Simulation summary

We ran HSE06 with spin–orbit coupling on electron carriers in Hf2ON2 [I4/mmm] and found that its highest power factor over relaxation time (300 K) is 10 ×10¹⁰ W/(m K² s), its highest power factor over relaxation time (600 K) is 21 ×10¹⁰ W/(m K² s) and its highest power factor over relaxation time (900 K) is 30 ×10¹⁰ W/(m K² s).
We ran r²SCAN with spin–orbit coupling on electron carriers in GaTe [R3m] (remark: The undoped crystal's own electrons and holes change the coefficient by 10 μV/K or more up to 10¹⁸ per cm³ at 600 K and up to 10¹⁹ at 900 K, and the second set's often at heavier doping and lower temperature too. Those values hang on the gap, and on giving electrons and holes the same relaxation time. r2SCAN usually makes a gap too narrow. HSE06 gives these bands a gap of 0.87 eV) and found that its highest power factor over relaxation time (300 K) is 7.8 ×10¹⁰ W/(m K² s), its highest power factor over relaxation time (600 K) is 22 ×10¹⁰ W/(m K² s) and its highest power factor over relaxation time (900 K) is 44 ×10¹⁰ W/(m K² s).
We ran HSE06 with spin–orbit coupling on holes in Cu2InGaTe4 [I-4] and found that its highest power factor over relaxation time (with a coefficient of at least 100 microvolt per K, 600 K) is 15 ×10¹⁰ W/(m K² s) and its highest power factor over relaxation time (with a coefficient of at least 100 microvolt per K, 900 K) is 32 ×10¹⁰ W/(m K² s).
When electron carriers in TmNaS2 [R-3m] is calculated with HSE06, the highest power factor over relaxation time (300 K) is 13 ×10¹⁰ W/(m K² s), the highest power factor over relaxation time (600 K) is 34 ×10¹⁰ W/(m K² s) and the highest power factor over relaxation time (900 K) is 62 ×10¹⁰ W/(m K² s).